{"formula": "ZrTiZnGa", "sg": "I-4m2, #119", "xc": "PBEsol+DMFT", "maximum long-time d-shell magnetic moment in the paramagnetic phase [Bohr magnetons]": 0.328, "max. d-shell μ_inst [Bohr magnetons]": 1.684, "mass enhancement factor": 1.200}
{"formula": "HfCo2Ag", "sg": "P4/mmm, #123", "xc": "PBEsol+DMFT", "maximum long-time d-shell magnetic moment in the paramagnetic phase [Bohr magnetons]": 0.400, "max. d-shell μ_inst [Bohr magnetons]": 1.440, "mass enhancement factor": 1.769}